Computed values

NaOsO3 in Pnma was studied in r2SCAN, where its TN equals 686 K, its TMF equals 876 K, its Weiss constant θ equals -626 K, its energy width of the spin-wave spectrum equals 228 meV and its maximum spin wave speed c_max equals 79 km/s. When NaOsO3 (Pnma) is measured, the Néel temperature is 410 K (orthorhombic perovskite).